Computed values

PBEsol gives VSe (P63/mmc) (-1% uniaxial strain along [0001]) (remark: not the ground state; without LO-TO splitting) a highest-frequency Γ mode without LO–TO splitting of 255 cm^-1.